Simulation summary

r²SCAN predicts that CaCu₃Ga₂Ru₂O₁₂ (C2/m) has a magnetic moment per atom of 0.15 μ_B/atom. r²SCAN+U gives calcite-type NiCO₃ a maximum altermagnetic splitting ΔE_max of 0.46 eV, an avg. altermagnetic splitting ΔE_avg of 0.050 eV and a stabilization energy of the best altermagnetic state over the best non-altermagnetic state of 1.8 meV per magnetic atom. r²SCAN gives KAgF₄ (I4/mcm) a formation energy from the elements of -1.93 eV atom⁻¹. HSE06 predicts that ErAgF₄ (P4/mmm) (remark: 4f levels left out) has a computed minimum direct band gap of 4.79 eV. r²SCAN+rVV10 predicts that CsK₂Au₃Bi₂ (R-3m) has a magnetic moment per atom of 0.00 μ_B/atom. r²SCAN+rVV10 predicts that TlScS₂ (P6₃/mmc) has a ΔE for S(s) release of 1.79 eV atom⁻¹ and a weight loss as sulfur in the first decomposition step of 5.1 %. r²SCAN gives FeSbO₃ (Ima2) a calculated density of 5.73 g/cm3, an energy relative to competing phases of 79 meV per atom and a cohesive energy Ec of 4.61 eV atom⁻¹. r²SCAN predicts that MoMnP (Pnma) has a max. atomic moment of 2.31 Bohr magnetons, a saturation magnetisation μ_0M_s of 0.00 T, a Fermi-level spin polarization magnitude of 0.0 % and a lowest energy among non-FM spin configurations, referenced to FM of -78 meV per magnetic atom. r²SCAN gives Ta₅Nb₆Re₃Os₄ (Cmmm) a V/N of 16.4 A^3/atom. r²SCAN+U predicts that VTcOF₅ (P2/c) has a computed band gap of 0.32 eV. r²SCAN predicts that NaCdBi (P-62m) has a V/N of 28.2 A^3/atom. PBE predicts that Na₂CrO₂F (P6₃mc) has a formation energy from the elements of -2.12 eV atom⁻¹. HSEsol predicts that BaSrHfO4 (Pnma) has a magnetic moment per atom of 0.00 μ_B/atom. r²SCAN+rVV10 gives CsSnI₃ (C2/m) a formation energy from the elements of -1.03 eV atom⁻¹. HSE06 predicts that PbHgMoO5 (C2/c) has a computed band gap of 3.94 eV. r²SCAN linear response, Monte Carlo gives inverse spinel MgFe₂O₄ (Imma) (transition: Curie) a Curie temperature from linear response of 748 K. When MgFe2O4 (spinel, Fd-3m) is measured, the Curie temperature is 710 K (polycrystal).